First-principles data

Calculations on Ta diffusion along the Σ13 (31-40)[0001] symmetric tilt grain boundary in hcp Ru with RPBE (remark: the same calculation in r2SCAN missed its lab check) yield an activation energy including any defect formation (along [0001]) of 3.04 eV and an activation energy including any defect formation (along [5-720]) of 3.35 eV.
With rev-vdW-DF2, we obtain for the reaction SiH3CH3* → CH3* + SiH3* on Ru/Si-terminated CsCl-type RuSi(110) precovered with 6.2 CO per nm² (0.97 nm² cell) (remark: the surface itself rearranges) a C-Si distance in the transition state (breaking bond) of 2.27 Å, a magnitude of the transition state's imaginary frequency (rigid slab) of 178 cm-1, a net Bader charge on the adsorbate in the transition state of -0.09 e and a zero-point correction to the forward barrier of -0.04 eV.
With r2SCAN meta-GGA, we obtain for ZrAl3 in I4/mmm (D023 structure, in shear on (001) along [010], other stresses relaxed) (remark: not checked against measurements) an engineering shear strain at the peak stress of 24.5 %.
With r²SCAN+rVV10, we obtain for a single Pt adatom on 1L-MoTe$_2$ (remark: this method missed its lab check on barriers) a hopping diffusion barrier in the easiest direction of 0.734 eV.
With rev-vdW-DF2, we obtain for the reaction Ta((CH3)3CN)(N(CH3)2)(NH3)* → Ta((CH3)3CN)(N(CH3)2)(NH2)* + H* on N-terminated ε-TaN(10-11) (remark: this method puts whole depositions too far uphill) a reaction energy (each species adsorbed separately) of -1.40 eV.
With r²SCAN-D4/SMD//B3LYP-D4 with no outer waters, we obtain for C$_7$H$_6$N$_2$ binding to [Fe(H$_2$O)$_6$]³⁺ in water (giving [Fe(C$_7$H$_6$N$_2$)(H$_2$O)$_5$]³⁺ + H$_2$O) (ligand, in any protonation state: benzimidazole) (remark: the same calculation in ωB97M-V/SMD missed its lab check; the method's mean absolute error on like measurements is 10.1 log units) a log10 of the binding constant at 25 °C of 5.9.
With LAK on r²SCAN geometries, we obtain for an O atom (bonded to 1 In and 2 Zn; 2.74 Å from the defect) at interstitial H (charge +1; as a hydroxyl; nearest metals Zn at 2.4 Å, Zn at 2.5 Å, Zn at 2.6 Å, Ga at 2.9 Å and Zn at 3.2 Å) in amorphous indium gallium zinc oxide with an atomic ratio of In:Ga:Zn = 2:1:3 (remark: such values missed their lab check; a learned potential made the glass; includes a lasting rearrangement of the glass) a quadrupole coupling C_Q of ¹⁷O of 3.28 MHz.
Calculations on the gas-phase dissociative ionization of Pt(CO)$_2$(thf) forming the Pt(CO)$_2$⁺ ion and neutral tetrahydrofuran plus 2 e⁻ (thf: tetrahydrofuran) with r²SCAN-D4//ωB97X-D3(BJ) (remark: not checked against measurements) yield a thermochemical threshold energy at 0 K of 9.74 eV.
Calculations on the reaction Ir(hfac)(CO)2(g) + 1/2 BH3(g) → Ir(s) + 1/2 BH2OC(CF3)(CHC(CF3)(O))(g) + 1/2 Hhfac(g) + 2 CO(g) (Hhfac: hexafluoroacetylacetone (enol), hfac: hexafluoroacetylacetonate) with rev-vdW-DF2 (remark: this method missed its lab check, putting depositions too far uphill) yield an electronic reaction energy of 0.30 eV, a reaction free energy with each gas at 1 bar (200 °C) of -0.83 eV, a reaction free energy with each gas at 1 bar (300 °C) of -1.05 eV and a reaction free energy with each gas at 1 bar (400 °C) of -1.27 eV.
Calculations on an ordered monolayer of the sulfonic acid C18H38O3S (R-SO3H → RSO3* + ½ H2, R = octadecyl) on bare (110)-oriented tantalum surface (molecular coverage 4.35 nm⁻², 1 per periodic cell) with r²SCAN+rVV10 on rev-vdW-DF2 geometries (remark: this kind of calculation missed its lab check; such changes were mostly too negative) yield a change in work function on coating of -3.69 eV.
Calculations on N on O's site in HfO2 in Pca21 (on the O site with 3 Hf neighbours at a mean 2.10 Å, net spin 1 μB at charge +2 and 0 μB at charge +1, in a metastable form at charge +2) with HISS (remark: such barriers missed their lab check, and real ones can be far lower) yield a classical capture barrier from the configuration-coordinate curves (electron capture at charge +2) of 2.35 eV, a Marcus capture barrier (electron capture at charge +2) of 1.86 eV, a classical capture barrier from the configuration-coordinate curves (hole capture at charge +1) of 0.08 eV and a Marcus capture barrier (hole capture at charge +1) of 0.06 eV.
With LC-ωPBE-D3(BJ)/SMD//B3LYP-D4, we obtain for the aqueous cleavage of the Si-Si bond of SiF-Si at a corner of a ten-atom cage cut from silicon and capped with H, as on a (111) face (a cluster model of silicon) by water (helped by H3PO4) (associative attack at 1 molar etchant, with 3 more water molecules included explicitly) (remark: this method missed its lab check) a Gibbs energy of the reactant complex relative to the separated reactants (25 °C) of 24.5 kJ/mol, a Gibbs energy of the first transition state relative to the separated reactants (Si-O forms, 25 °C) of 96.7 kJ/mol, a Gibbs energy of the intermediate relative to the separated reactants (adduct, 25 °C) of 78.2 kJ/mol, a Gibbs energy of the second transition state relative to the separated reactants (Si-Si breaks and 2 H transfers, 25 °C) of 119.5 kJ/mol and a Gibbs energy of the product complex relative to the separated reactants (25 °C) of -43.2 kJ/mol.
Calculations on one NO molecule on freestanding 1H-MoS$_2$ monolayer with a Mo-centred vacancy complex that removes all six bonded S with HSE06-D3(BJ) on r²SCAN+rVV10 geometries (remark: r2SCAN+rVV10 missed its lab check on the few such cases measured; the empty opening is metastable; one such state, which may not be the lowest) yield an energy relative to the free gas (dissociated and chemisorbed) of -8.17 eV.
With RPBE on rescaled PBEsol geometries, we obtain for the O adatom on the (110) surface of ruthenium aluminide in Pm$\bar{3}$m (on unreconstructed stepped (5 4 $\bar{1}$) with 10.9 Å terraces and step edges parallel to [1$\bar{1}$1], one O every 10.3 Å along the step direction) (remark: the same calculation in r2SCAN+rVV10 missed its lab check) a binding energy to the step (from its best terrace site to its best step site, positive if it gathers at steps) of 0.15 eV, a change in the step energy per length (on moving the O from the terrace to the step) of -14 meV/Å, a log10 of the ratio of its best step site's occupancy to its best terrace site's (dilute Boltzmann estimate at 25 °C) of 2.5, a log10 of the ratio of its best step site's occupancy to its best terrace site's (dilute Boltzmann estimate at 200 °C) of 1.6 and a log10 of the ratio of its best step site's occupancy to its best terrace site's (dilute Boltzmann estimate at 400 °C) of 1.1.
Calculations on the aqueous half-reaction [VOF2(H2O)3] + e⁻ ⇌ [VF2(OH)2(H2O)2]⁻ with LC-ωPBE-D3(BJ)/SMD//B3LYP-D4 with no outer waters and a literature proton hydration energy (remark: the same calculation in ωB97M-V/SMD missed its lab check; the method's mean absolute error on like measurements is 0.44 V) yield a standard reduction potential vs SHE of -0.21 V.
Calculations on Be on Ga's site next to Sn on Ga's site in β-Ga2O3 in C2/m (charge +1, spin 1/2, on the Ga site with 4 O at a mean 1.84 Å and the Ga site with 6 O at a mean 2.00 Å, about Cs symmetry, nucleus: Be with 3 O at 1.59 to 1.67 Å, part of the defect, 1.95 Å from the atom with the most spin) with DD-PBE0 on HSE06 geometries yield an isotropic ⁹Be hyperfine coupling a of 2.29 MHz, an axial ⁹Be hyperfine coupling b (A∥ = a + 2b) of -1.08 MHz, a quadrupole coupling eQVzz/h of ⁹Be of 1.24 MHz and a net spin on the atom (in its Voronoi cell) of -0.006 electrons.
Calculations on a vertically stacked bilayer of SnSSe over GaSe (SnSSe ordered Se-Sn-S from below) in AbbA CaB stacking (stacking notation starts at the bottom, capitals mark anions, common in-plane lattice imposed on the layers) with r²SCAN+rVV10 (remark: not checked against measurements) yield an energy relative to AbbA BcA stacking of 3.83 meV per unit cell, an interlayer spacing between the facing atomic planes of 3.263 Å, an electrostatic potential step (vacuum above minus below) of -311.1 mV, an interlayer shear mode of rigid layers of 13.6 cm-1, an interlayer breathing mode of rigid layers of 25.7 cm-1 and an electron transfer from the lower layer to the upper of 0.43 ×10¹² cm⁻².
Calculations on InMe3 adsorbed on bare Nb(110) (coverage 0.81 per nm², reacted: split into InCH3 (on Nb) and 2 × CH3 (on Nb), 2 In-C bonds opened) with rev-vdW-DF2 (remark: the same calculation in r2SCAN+rVV10 missed its lab check; other products may be lower) yield a reactive adsorption energy from the gas (negative if exothermic) of -4.01 eV.
With DFT (PBEsol), we obtain for ordered In-for-Cu substitution (1 per 16 Cu sites) in copper in Fm$\bar{3}$m (neutral Cu$_{15}$In cell of space group Im-3m, uniaxial tension along [110], other stress components relaxed) a true tensile stress (at 1% tensile strain) of 1.27 GPa, a true tensile stress (at 2.5% tensile strain) of 2.75 GPa, a true tensile stress (at 5% tensile strain) of 4.09 GPa, a true tensile stress (at 6.2% tensile strain) of 4.39 GPa, a true tensile stress (at 6.8% tensile strain) of 4.31 GPa and a true tensile stress (at 7.5% tensile strain) of 4.33 GPa.
Calculations on the exit-channel complex of the gas-phase WBr5 + SiH(CH3)3 → WHBr4 + SiBr(CH3)3 ligand exchange (doublet spin state) with ωB97X-D3(BJ) yield a W-Br distance (bond that the reaction breaks) of 2.77 Å, a W-Br Mayer bond order (bond that the reaction breaks) of 0.41, a Si-H distance (bond that the reaction breaks) of 2.85 Å, a Si-H Mayer bond order (bond that the reaction breaks) of 0.00, a W-H distance (bond that the reaction forms) of 1.68 Å and a W-H Mayer bond order (bond that the reaction forms) of 0.89.
Calculations on H$_2$O* + Cl* → HCl* + OH* on Rh(211) predosed to 5.6 Cl per nm² (A = 1.07 nm²) with harmonic transition-state theory on r²SCAN+rVV10//rev-vdW-DF2 (remark: the same calculation in rev-vdW-DF2 missed its lab check on clean surfaces' barriers; the slab's lower magnetic state isn't used) yield a log10 of the forward rate constant in s⁻¹ (200 °C, per site at unit coverages) of -3.4, a log10 of the forward rate constant in s⁻¹ (300 °C, per site at unit coverages) of -0.6, a log10 of the forward rate constant in s⁻¹ (400 °C, per site at unit coverages) of 1.3 and a log10 of the backward rate constant in s⁻¹ (300 °C, per site at unit coverages) of 8.4.
Calculations on gaseous IrCp(C4H6) (name: (butadiene)(cyclopentadienyl)iridium) with binary-encounter-Bethe (BEB) theory on G0W0 levels//ωB97X-D3(BJ) (remark: not checked against measurements) yield an electron-impact ionization rate coefficient (Maxwellian electrons, kT = 2 eV) of 2e-15 m³/s, an electron-impact ionization rate coefficient (Maxwellian electrons, kT = 3 eV) of 1.2e-14 m³/s, an electron-impact ionization rate coefficient (Maxwellian electrons, kT = 5 eV) of 5.8e-14 m³/s and an electron-impact ionization rate coefficient (Maxwellian electrons, kT = 10 eV) of 2.5e-13 m³/s.
Calculations on Pd on Al's site in CuAu-ordered GaAlAs2 in P-4m2 (an ordered alloy) with r2SCAN meta-GGA yield a distance from the Pd atom to its nearest neighbour, As (charge -2) of 2.43 Å and a displacement of the Pd atom from the lattice site (charge -2) of 0.03 Å.
With r2SCAN meta-GGA, we obtain for an In atom (bonded to 6 O; 3.83 Å from the defect) at an O vacancy (charge +2; the missing O was bonded to 1 Ga and 2 Zn; nearest metals Zn at 2.3 Å, Zn at 2.4 Å, Ga at 2.5 Å, Zn at 2.9 Å and Ga at 3.0 Å) in amorphous indium gallium zinc oxide with an atomic ratio of In:Ga:Zn = 1:3:6 (remark: not checked against measurements; a learned potential made the glass; without the cell's charged background, about 0.2 eV higher per unit of positive charge; with the core hole its sign may differ) an initial-state In 1s binding-energy shift (relative to its element's mean in the defect-free film) of 0.22 eV and an initial-state In 1s binding-energy shift (relative to the same atom without the defect) of 0.24 eV.
Calculations on H$_3$O⁺-mediated Si–C bond hydrolysis in Si(OH)$_3$–CH$_3$ (low-k SiCOH cluster model) in aqueous solution (2 additional explicit waters, 1 M etchant, alternative (not the lowest) path, dissociative mechanism) with r²SCAN-D4/SMD//B3LYP-D4 (remark: this method missed its lab check; probably too high, as the hydronium must stay beside the bond) yield a Gibbs energy barrier at 25 °C (largest rise from the reactants or any minimum reached first) of 154.3 kJ/mol.
With HSE06 on r²SCAN+rVV10 geometries, we obtain for wz-GaN:Ca,Zr with 16.7% Ca and 16.7% Zr as percentages of all cation sites ((0001)-oriented film at +2% epitaxial strain, biaxial, one Ga$_{32}$Ca$_8$Zr$_8$N$_{48}$ special quasirandom structure, uniform switching through the hexagonal layered (h-BN-type) phase) (remark: not checked against measurements) a switching barrier of 255.0 meV per formula unit.
With PBEsol ΔSCF on r²SCAN+rVV10 geometries, we obtain for a surface Ti atom (bonded to 8 Si, and to O of the adsorbate; 0.1 Å above the adsorbate-free surface's top heavy atom; one of 2 alike) beside intact adsorbed Si(OEt)4 on clean (001) face of TiSi$_2$ in the C54 structure (coverage = 0.64/nm2) (remark: its lab check passed, but had no case like this; the thin slab distorts; the surface is metastable, as it has a lower form; its calibration, in a metal, may not carry over) a core-level Ti 2p3/2 binding energy (from the Fermi level, calibrated to one measured line) of 454.14 eV.
With r2SCAN meta-GGA, we obtain for Zn diffusing interstitially in tungsten in Pm$\bar{3}$n a Bader charge of Zn (in the lowest state) of -0.63 e, a magnetic moment of Zn (in the lowest state) of 0 μB, a relaxation volume (in the lowest state) of 17.5 Å³ and a shortest Zn-W distance (in the lowest state) of 2.27 Å.
Calculations on the etch step (*Ge)GeBr3 + Br(g) → *Ge• + GeBr4(g) (Br• breaking the last Ge-Ge back bond; once the site has reacted with 2 HBr) on dimer-reconstructed Ge(100)-(2×1) surface with each dimer atom capped by one H (cell area 1.28 nm²) with HSE06-D3(BJ)//r²SCAN+rVV10 (remark: not checked against measurements; a structure isn't fully relaxed; without the halogen atom's spin-orbit coupling) yield a reaction energy (from the separated reactants to the separated products) of -0.58 eV.
Calculations on solid La(C12H19N2)3 (C12H19N2 has SMILES CC(C)N=C(C#CC1CC1)[N-]C(C)C) (molecular crystal, P$\bar{1}$, Z = 2 per primitive cell, hypothetical packing taken from the Ho analogue, ordered model of a disordered structure) with rev-vdW-DF2 yield a density of 1.245 g/cm³.
With optB86b-vdW on r²SCAN geometries, we obtain for Ir migration by the vacancy mechanism in CoSi2 in Fm-3m (starting from Ir on Si's site and a vacancy of Si, whose lowest pair has Ir moved to Co's site) (remark: not checked against measurements; the host rearranges differently round the pair and the lone vacancy) a solute-vacancy binding energy (positive if they attract) of 0.39 eV.
Calculations on an interstitial Zn atom ($\mathrm{Zn_{i}}$) in zinc-blende aluminum phosphide (q = +2, without phonon-carrier scattering) with HSE06 (partly with r²SCAN force constants) + T-matrix and Boltzmann transport (remark: the same calculation in r2SCAN missed its lab check on dopants that give free carriers; the defect's scattering is probably a little low) yield a threshold defect concentration (lowering the lattice thermal conductivity at 300 K by 10%) of 4.4e+18 cm⁻³ and a threshold defect concentration (lowering the lattice thermal conductivity at 300 K by 50%) of 6.1e+19 cm⁻³.